First-principles data

With r2SCAN+rVV10, we obtain for the reaction Si-Si + H2O → Si-OH + H-Si of one molecule with one Si-Si bond in hydrogenated amorphous Si network (H12Si108) in which 10% of the atoms are H (at one 2.37 Å bond picked as typical, with the attacked Si bonded to 4 Si, and the leaving Si to 4 Si at angles of 90°, 96° and 116° to the bond, before the molecule comes) (remark: a learned potential made the glass) a Bader effective charge of the Si being attacked of 0.00 e and an atoms-in-molecules (AIM) net charge of the leaving silicon of 0.03 e. With optB88-vdW//r2SCAN+rVV10, we obtain for the reaction AlMe2(OiPr) → AlMe(OiPr)* + Me* (AlMe2(OiPr) = isopropoxodimethylaluminium) on pristine Cu(111) (surface cell area 0.88 nm²) (remark: r2SCAN+rVV10 missed its lab check on barriers) a surface reaction barrier starting from the adsorbed state of 0.50 eV and a transition-state energy relative to the separated reactants of -0.79 eV. Calculations on the gas-phase dissociative electron attachment e⁻ + NHMe → CH3⁻ + NH (parent molecule: methylaminyl radical) with CCSD(T)//ωB97X-D3(BJ) (remark: not checked against measurements) yield a thermochemical onset at 0 K of 3.20 eV. With PBE0-D3(BJ)/SMD//B3LYP-D4, we obtain for aqueous-phase scission of the molybdenum–oxygen bond in MoO2(OH)-OMoO2OH (a molecular model for MoO3) by the HF2⁻ ion (1 M etchant, 3 more waters treated explicitly, bond from the metal to the incoming group forms first) (remark: this method missed its lab check; the change with temperature is unreliable; rough, as its top isn't a saddle; the metal has fewer neighbors than in many solids, so may react far more easily than its film; the metal may hold too few waters; ωB97M-V's barriers on metals are below measured ones; forms with a further bridge, which can be much lower, were left out) a base-10 logarithm of the per-bond Eyring rate in s⁻¹ at 80 °C and an etchant concentration of 1 mol L⁻¹ of 8.5. With transition-state theory on r2SCAN+rVV10 (no better than guessing on published processes), we obtain for the initial uptake of dichlorobis(cyclopentadienyl)hafnium with no inhibitor on TiN(111) bearing a full monolayer of O on the next N sites, one third of them capped with H, vs. amorphous SiO2 at 4.1 OH/nm² (precursor gas at 10 Pa) (remark: this method missed its lab check on sticking probabilities; first steps on ideal surfaces, not a film's selectivity; one patch of a glass that a learned potential made; the limits are for a further step that takes 1 s or no time; the reference surface relaxed to a lower form; the slab has a lower form; this approach missed its lab check on selectivity; uptake on SiO2 may be too low; uptake on oxidised TiN may be too low) a lower limit of log10 of the uptake rate on oxidized TiN over that on SiO2 at 150 °C of -11.9 and an upper limit of the common logarithm of the ratio of the uptake rate on oxidized TiN to that on SiO2 at 150 °C of -9.8. With rev-vdW-DF2//r2SCAN+rVV10, we obtain for the reaction GeH3CH3(g) → GeH2CH3* + H* (dissociative adsorption) at two bonded surface atoms (bare Si and bare Si) on H/Si(110) surface, H-covered everywhere but the reaction site (1.25 nm² supercell) (remark: r2SCAN+rVV10 missed its lab check on barriers) a barrier height referenced to the adsorbed state of 0.44 eV, a transition-state energy relative to the separated reactants of -0.08 eV, an E_a,rev of 2.15 eV and an overall barrier height, largest energy difference between any state and a later, higher one of 0.44 eV. With r2SCAN ΔSCF on r2SCAN+rVV10 geometries, we obtain for a C atom (bonded to 3 H and C) of intact adsorbed acetic acid on dried amorphous SiO2, with strained, exposed Si and 1.4 free OH per nm² (coverage 0.69 per nm²) (remark: its lab check passed, but had no case like this; one small patch, and a learned potential made the glass; the surface is metastable, as it has a lower form; at best metastable, as a reacted form is lower) a C 1s BE (vs. E_vac of the adsorbate-free surface, one-point calibration to experiment) of 292.40 eV. With rev-vdW-DF2, we obtain for the band of the N-H stretch of weakly hydrogen-bonded NH bonded to two Si (9 modes per cell) on β-Si3N4(0001) with 6.0 Cl and 6.0 NH per nm² (1.5 nm² surface cell) (remark: such values missed their lab check in r2SCAN+rVV10) an intensity-weighted band center in the harmonic approximation of 3406 cm⁻¹. With rev-vdW-DF2, we obtain for *WOF4 → *WOF3 + *F over W(110) (remark: this method missed its lab check) an activation energy from the adsorbed reactant of 0.15 eV and a transition-state energy referenced to the vapor-phase reactant of -2.72 eV. With r²SCAN, we obtain for a vacancy of O in monoclinic HfO2 (P21/c) (in its lowest form at each charge) (remark: not checked against measurements) a relaxation volume at charge +1, Fermi level at the top of the valence band of -1.8 Å3 and a relaxation volume in charge state +1 with the Fermi level at the conduction band minimum of -1.0 Å3. With rev-vdW-DF2 on r2SCAN+rVV10 geometries, we obtain for the reaction Al-O + H2O → Al-OH + H-O of one molecule with one Al-O bond in MgAl2O4 (amorphous) (one representative bond, d(Al–O) = 1.78 Å, forming ∠Al–O–Al = 112° and 117°, attacked Al bound to 4 O, leaving O to 3 Al) (remark: not checked against measurements; a learned potential made the glass; other bonds change too; the search is unsure in glasses with a metal) an energy of the pre-reaction complex relative to the gas-phase molecule and the bare glass of 0.26 eV. Calculations on a Zn atom (bonded to 4 O at 1.88 to 2.06 Å) in amorphous In-Ga-Zn oxide (In:Ga:Zn = 1:3:2) (defect-free, quenched sample 2) with HSE06 on r2SCAN geometries (remark: such values missed their lab check; a learned potential made the glass) yield a QCC C_Q for Zn-67 of -29.0 MHz. Calculations on thermal atomic layer deposition of Rh on Rh(111) using [RhCl(CO)2]2 and HCHO (doses: 10 Pa for 2 s then 100 Pa for 10 s, with 5 s purges) with a mean-field microkinetic model on r2SCAN+rVV10//rev-vdW-DF2 (worse than guessing on published processes) (remark: this model missed its lab check; the model has no sink for the precursor's carbon, so any that stays limits growth; no sign that the precursor is stable; the slab's lower magnetic state isn't used) yield an atomic layer deposition window, upper temperature (scanned 50–400 °C) of 325 °C. Calculations on an unsupported 6-cation-layer (101) slab cleaved from ferroelectric o-Hf0.5Zr0.5O2 (Pca21) (polarization along c, alternating Hf and Zr planes, 1 F⁻ adsorbed on the positive surface and as many O replaced by F on the negative surface per 37 Å² cell) with HSE06 on r2SCAN+rVV10 geometries (remark: this method missed its lab check; the k-mesh can miss a band edge) yield an E_vac − E_VBM(bulk) at the positive polar surface of 8.03 eV and an ionization energy from the bulk VBM at the negative polar surface of 8.32 eV. With r2SCAN+rVV10, we obtain for the etch step CHF3(g) → CHF2 (on 1 Mg and 1 O) + F (on 1 Mg) (CHF3 breaking its C-F bond) on bare (100) surface of MgO (cell area 1.41 nm²) (remark: charges from the smooth valence density) a sum of the Bader charges of the atoms from the gas phase at the TS of -0.39 e and a summed Bader partial charge of the atoms supplied by the gas (after reaction, before product desorption) of -0.39 e. Calculations on an O atom (of a hydroxyl; neighbours In at 2.18 Å (which has 6 O), In at 2.22 Å (6 O), In at 2.38 Å (7 O); H at 0.980 Å; 0.98 Å from the defect) at interstitial H (charge +1; as a hydroxyl; nearest metals In at 2.6 Å, In at 2.7 Å, In at 2.7 Å, In at 3.0 Å and Ga at 3.0 Å) in amorphous indium-gallium oxide (1:1 In:Ga) (broadening width 1 eV, energies corrected to reproduce the experimental peak in ZnO) with r2SCAN with a full core hole (remark: not checked against measurements; a learned potential made the glass; includes a lasting rearrangement of the glass) yield an O K-edge XANES peak height (absolute cross section, peak 1 of 3) of 1.26 Mb, an O K-edge absorption cross section at the 2nd of 3 peaks of 1.13 Mb and an O K-edge XANES intensity at the top of peak 3 of 3 (as a cross section) of 0.29 Mb.